[DFT-PBEsol] CsTmS₂ (P6₃/mmc, hexagonal): N(E) within ~0.2 eV of E_F = 2.134 states/eV per atom, spin polarisation of the electronic states near the Fermi level = -95.24 %, highest spin moment of any atom = 1.667 μB
[DFT-PBEsol] In2Al2P3Sb (R3m), -3% biaxial strain in the (11-20) plane: N(E) within ~0.2 eV of E_F = 0.087 states/eV per atom, E(ε) − E(0) = 16.42 meV atom⁻¹, average in-plane stress (σ_xx + σ_yy)/2 (tensile > 0) = -3.520 GPa
[DFT-r2SCAN] Hf₂TiRu (P4/mmm, tetragonal): N(E) within ~0.2 eV of E_F = 1.181 states/eV per atom, average electron speed at the Fermi level = 3.026 10⁵ m/s, isotropic shear modulus μ (Hill approximation) = 67.19 GPa, isotropic Young's modulus in the Voigt–Reuss–Hill (VRH) scheme = 174.4 GPa, elastic tensor component C11 = 268.0 GPa, elastic tensor component C12 = 81.97 GPa
[HSE03] WTiTe4 (Cm): N(E) within ~0.2 eV of E_F = 0.521 states/eV per atom
[r2SCAN+D3(BJ)-ATM] carbon (I4/mmm, tetragonal): N(E) within ~0.2 eV of E_F = 0.380 states/eV per atom, average electron speed at the Fermi level = 8.463 10⁵ m/s
[DFT-PBEsol] Pt₂ZnSi (P2₁/m, monoclinic): N(E) within ~0.2 eV of E_F = 0.371 states/eV per atom
[HSE12] Ru₇Co (Fm-3m, cubic): N(E) within ~0.2 eV of E_F = 0.718 states/eV per atom
[TM] HgSbAs (R3m, rhombohedral): N(E) within ~0.2 eV of E_F = 0.236 states/eV per atom, average electron speed at the Fermi level = 6.331 10⁵ m/s
[DFT-HSE06] TlFeSe₂ (C2/m, monoclinic), -3% uniaxial strain along [010] (remark: not the ground state; doubtful: this method may have relaxed the cell to another structure than the given one): N(E) within ~0.2 eV of E_F = 0.177 states/eV per atom
[vdW-DF2] MoRuCo (P6₃/mmc, hexagonal), +2.25% uniaxial strain along [1-100]: N(E) within ~0.2 eV of E_F = 0.839 states/eV per atom, E(ε) − E(0) = 6.364 meV atom⁻¹, σ_uniaxial (tensile > 0) = 6.398 GPa
[DFT-r2SCAN] CoPdSi₂ (P2₁, monoclinic): N(E) within ~0.2 eV of E_F = 0.408 states/eV per atom
[DFT-r2SCAN] Au₅Cd (P-62m, hexagonal): N(E) within ~0.2 eV of E_F = 0.267 states/eV per atom
[DFT-HSE06] GaSn (P-6m2, hexagonal): N(E) within ~0.2 eV of E_F = 0.416 states/eV per atom
[DFT-r2SCAN] CaCrMnP₂ (I-4m2, tetragonal) (remark: doubtful: it relaxed to a cell whose proportions differ from the given one's by over 8%): N(E) within ~0.2 eV of E_F = 0.513 states/eV per atom, spin polarisation of the electronic states near the Fermi level = -29.44 %, highest spin moment of any atom = 2.681 μB
[AM05] AlGa₃AsSb₃ (P3m1, trigonal): N(E) within ~0.2 eV of E_F = 0.035 states/eV per atom
[HSEsol] Ag5Pt4Ni (Pmmm): N(E) within ~0.2 eV of E_F = 0.296 states/eV per atom, spin polarisation of the electronic states near the Fermi level = -1.82 %, highest spin moment of any atom = 0.963 μB